Within r2SCAN+rVV10, OH adsorbate on the clean (110) surface of copper (0.93 intact molecules per nm²) (remark: this method missed its lab check) is found to have an adsorption energy E<sub>ads</sub> (negative = exothermic) of -3.47 eV.
Within r2SCAN+rVV10, SiH3(NMe2) adsorbed on amorphous Ta2O5 with 4.7 OH per nm² (0.79 intact molecules per nm²) (remark: one small patch, and a learned potential made the glass; the surface is metastable, as it has a lower form) is found to have an energy cost of deforming the surface to its adsorbed geometry of 0.40 eV, a deformation energy of the adsorbate of 0.25 eV, a ΔE<sub>int</sub> of the deformed adsorbate and slab of -1.94 eV and a change in nonlocal dispersion energy on adsorption of -0.53 eV.
oxygen vacancy in amorphous In–Ti–O (In:Ti = 5:1) (mean over 3 sampled sites, local environment of O: 3 In + 1 Ti) was studied in HSE06 (remark: a learned potential made the glass; not checked against measurements), where its smallest single-jump barrier for the vacancy to move, charge +2 equals 0.33 eV.
2H-WS2 (P63/mmc) with Sb on 6.25% of the S sites (2.3×10²¹ cm⁻³) (bulk layered crystal, periodic array of neutral dopants, at the undoped r2SCAN+rVV10 lattice, no spin-orbit coupling) was studied in TASK on r2SCAN+rVV10 geometries (remark: not checked against measurements; its carriers are neither clearly free nor bound), where its VBM energy of the doped crystal relative to the pristine VBM, after alignment at the host cores equals 0.201 eV, its band-unfolding weight of the VBM state equals 92 %, its proportion of the VBM wavefunction residing on Sb equals 4.1 %, its valence-band-edge spin splitting ΔE<sub>v</sub> (minority − majority) equals 0.056 eV, its energy shift of the bottom of the conduction band on doping, with the cores of the host atoms lined up equals -0.001 eV and its conduction-band-edge spectral weight after doping equals 90 %.
Nb-substituted perovskite KTaO<sub>3</sub> (1 Nb on Ta sites per 8 formula units) (stress-free, space group Pm-3m, pseudocubic axes a ≤ b ≤ c) was studied in LDA (remark: not checked against measurements), where its lattice parameter a equals 3.957 Å, its lattice constant b equals 3.957 Å, its c equals 3.957 Å, its unit-cell volume per formula unit (V/Z) equals 61.97 Å^3 and its average bond angle at anions shared by neighboring octahedra equals 180.0 °.
the decomposition of surface-bound N2H4 to surface-bound NH2NH and H on Ru(0001) with 5.9 coadsorbed CH3 per nm² (1.02 nm² surface supercell) was studied in r2SCAN+rVV10//rev-vdW-DF2 (remark: the same calculation in rev-vdW-DF2 missed its lab check on clean surfaces' barriers), where its energy barrier for the surface reaction from the adsorbed initial state equals 0.84 eV, its E<sub>a</sub>,rev (from separately adsorbed products) equals 1.39 eV and its coverage-induced shift of the transition-state energy from its clean-surface value, both relative to the gas phase equals 0.43 eV.
a 5-atom Nb cluster on monolayer MoSe2 (lowest form found, unreacted with the surface) was studied in rev-vdW-DF2 (remark: the same calculation in r2SCAN+rVV10 missed its lab check; the program warned about an electronic state), where its cluster binding energy per atom with respect to atoms in vacuum (> 0 if bound) equals 4.91 eV.
Within ωB97X-D3(BJ), the gas-phase oxidative addition RuCl2(CO)2 + N2H4 → Ru(NH2)2Cl2(CO)2 is found to have a nitrogen–nitrogen distance for the ruptured bond in the reaction product of 3.07 Å, a MBO of the cleaved N–N bond in the product of 0.17, a Ru-N bond distance in the product (shorter new bond) of 1.85 Å, a Ru-N Mayer bond order of the shorter new bond in the product of 1.23, a product Ru-N bond length, longer new bond of 1.87 Å and a Mayer bond index of the longer new Ru–N bond in the product of 1.18.